Simulation summary

| Formula | Theory | Remark | Energy at the translocation transition state relative to the isolated gas species and membrane [eV] | ΔE‡ for passage through the sheet from the physisorption well [eV] |
|---|---|---|---|---|
| one He atom on free-standing graphene with a divacancy rebuilt as three pentagons and three heptagons | HSE06-D3(BJ) on r²SCAN+rVV10 geometries | r2SCAN+rVV10 missed its lab check on the few such cases measured; partly strain, at r2SCAN+rVV10's lattice constant | 4.71 | 4.73 |